Compound & Space group & Case & Theory & Remark & Result \\
\hline
Zr & P63/mmc & (10-10) surface, 16.9 Å slab, relaxed in the 1×1 cell, cut between atomic planes 1.87 Å apart, for the outermost Zr atom & r²SCAN & r2SCAN probably overstates the clean faces' magnetism & outward displacement from the bulk site -0.12 Å; lateral displacement from the bulk site 0.00 Å; shortest Zr-Zr distance 3.148 Å; atomic magnetic moment 0.21 μB \\
InP (indium phosphide) & F$\bar{4}$3m & (1 0 0) facet, 20.7 Å slab, relaxed in the 1×1 cell, cut between atomic planes 1.48 Å apart, with P outermost on one side and In on the other, on the side cut with P outermost, for the outermost P atom & r²SCAN & the clean faces are a reconstruction, which may need heat to form; may depend on the slab's thickness & outward displacement from the bulk site -0.95 Å; lateral displacement from the bulk site 2.35 Å; Bader charge -0.50 e; shortest P-P distance 2.213 Å; atomic magnetic moment 0.00 μB \\